DFT results

| compound | system | method | remark | result |
|---|---|---|---|---|
| tungsten disulphide | recoiling W atom, 2H polytype, bonded to 6 S, 150-atom cell at 0 K, at r2SCAN+rVV10's lattice, kicked about 3° off [-1010], 38° from pointing at a bonded neighbour, on a line that passes 1.5 Å from the S atom 1.9 Å ahead, one trajectory after a recoil of 32.6 eV | r2SCAN | not checked against measurements; run without spin, though a magnetic state lies lower | energy stored in the relaxed damage 10.33 eV |
| a-Ga-Zn-O (cation ratio Ga:Zn = 5:1) | O atom (bonded to 3 Ga; 2.89 Å from the defect) (the higher in coupling of 2 such) at interstitial H (charge -1; as a hydroxyl; nearest metals Ga at 2.3 Å, Zn at 2.4 Å, Ga at 2.6 Å, Ga at 3.1 Å and Zn at 3.2 Å) | HSE06 on r2SCAN geometries | such values missed their lab check; a learned potential made the glass; metals trap two of the electrons | quadrupole coupling C_Q of ¹⁷O 5.82 MHz |
| 2×1-reconstructed (100) face of silicon with one hydrogen atom chemisorbed on every dimer atom | band of the C-C stretch of CH3 bonded to C (the highest in wavenumber of 3 such; 3 modes per cell) at the reacting site after the step Si-H* + Hf(NEt2)4 → Si-Hf(NEt2)3* + HNEt2, 1.2 nm² cell | PBEsol | not checked against measurements; the product may have lower forms; rough, from few k-points | infrared intensity (per cell, summed over both in-plane directions) 65 km/mol |
| an adatom of Nb on free-standing monolayer 2H-MoS2 | - | rev-vdW-DF2 | the same atoms are lower as another defect; not checked against measurements | formation energy when neutral (from bcc Nb) 4.36 eV |
| Y-doped GaAs (F-43m, 6.9×10²⁰ cm⁻³, 3.12% of Ga sites substituted) | periodic array of neutral dopants, at the undoped r2SCAN lattice, no spin-orbit coupling | HSE06 on r2SCAN geometries | not checked against measurements | band velocity relative to the undoped band's (corrected for the array's band folding, conduction band, at the level that one electron per dopant would reach) 0.96; spectral weight kept by the unfolded band (conduction band, at the level that one electron per dopant would reach) 90 %; share of the band on Y (conduction band, at the level that one electron per dopant would reach) 1.5 %; share of the band on the replaced atom before doping (conduction band, at the level that one electron per dopant would reach) 1.9 % |
| parallel BN bilayer along the Ab Bc → Ab Ca sliding path | at +1% biaxial strain, sites lettered from the bottom, anions in capitals | optB86b-vdW | not checked against measurements | peak interlayer shear stress 282 MPa |
| a-Ga-Zn-O (cation ratio Ga:Zn = 1:5) | H atom (of a hydroxyl; nearest O at 0.995 and 1.71 Å; its O has Ga at 1.89 Å (which has 4 O), Zn at 2.10 Å (3 O), Zn at 2.44 Å (5 O)) at an O vacancy holding two H (charge +2; as one H on metal and a hydroxyl; the missing O was bonded to 4 Zn; nearest metals Zn at 1.9 Å, Zn at 2.0 Å, Zn at 2.4 Å, Zn at 2.7 Å and Zn at 3.5 Å) | r2SCAN | such values missed their lab check, which had only other elements; a learned potential made the glass | quadrupole coupling C_Q of ²H 0.201 MHz; field-gradient asymmetry η 0.04 |
| subsurface interstitial O under the TiN(100) surface | 1.4 O atoms/nm², most stable site 2.15 to 4.3 Å deep | rev-vdW-DF2 | - | height of O above the clean surface's top atoms -3.15 Å; distance from O to the nearest Ti 1.89 Å; distance from O to the nearest N 2.16 Å; Bader charge of O -1.09 e |